First-principles data

formula; case; theory; remark; initial-state O 1s core-level binding energy shift relative to the O average in the defect-free film [eV]; ΔE_B(O 1s, initial state) with respect to the same site in the defect-free cell [eV]
low-density amorphous structure of InGaZnO₄ at 4.75 grams per cubic centimetre; "O atom (bonded to 2 Ga and 1 Zn; 3.28 Å from the defect) at interstitial H (charge +1; as a hydroxyl; nearest metals Zn at 2.4 Å, Ga at 2.5 Å, Zn at 2.7 Å, Zn at 3.3 Å and Zn at 3.3 Å)"; r2SCAN meta-GGA; "not checked against measurements; a learned potential made the glass; includes a lasting rearrangement of the glass; without the cell's charged background, about 0.2 eV higher per unit of positive charge; with the core hole its sign may differ"; 0.11; 0.20